Compound; Case; Theory; Remark; Result
antiparallel bilayer of H-WTe2 on SnS2 in AbC AcA stacking; site letters run upward, cations lowercase and anions uppercase, layers constrained to equal in-plane lattice constants; optB86b-vdW; "not checked against measurements; rough, as the gap is nearly or fully closed; sensitive to the choice of valence shells"; interlayer spacing between the facing atomic planes 3.118 Å
RuAl(110) slab with Al/Ru termination and a CH3CH(CH2)CH3 adsorbate layer; slab cell with a surface area of 1.01 nm²; rev-vdW-DF2; -; "work function (3.9 per nm²) 3.27 eV; mean Bader charge per adsorbate (3.9 per nm²) -0.40 e; work function (4.9 per nm²) 3.96 eV; mean Bader charge per adsorbate (4.9 per nm²) -0.30 e"
Pt(CH3)2(CO)2 adsorbed on Si-terminated PtSi(011) (axes b < a < c) with 17.7 Pt per nm² adsorbed beforehand; slab cell with a surface area of 1.58 nm²; rev-vdW-DF2; "this method missed its lab check on clean surfaces; an adsorbed state may be short-lived; it may split as it lands"; adsorption energy (negative if bound) -2.49 eV
hydroxylated (-111)-oriented monoclinic HfO2 surface with 2.3 × 10¹⁴ terminal and 2.3 × 10¹⁴ bridging OH per cm²; loss peak (mostly the O-H stretch of hydrogen-bonded OH bonded to two Hf) in the infrared difference spectrum (after less before, reacting groups only, field normal to the surface, 20 cm-1 line width) of the step O-H* + O-Hf(OH)3* → (O)2Hf(OH)2* + H2O (earlier: HfCl4 binds at O-H and loses Cl as HCl, then H2O replaces the grafted group's Cl with OH, releasing HCl (three times)), 1.3 nm² per periodic cell; r²SCAN+rVV10; "such values missed their lab check in r2SCAN+rVV10; the product may have lower forms"; harmonic wavenumber 3051 cm-1